Simulation summary

* rhombohedral SrTeSO$_6$ (R3): vdW-DF3-opt1 m$_e$* 1.08 m0
* trigonal CsNaAg$_2$Te$_2$ (P$\bar{3}$m1): r²SCAN+D3(BJ) m$_e$* 0.13 m0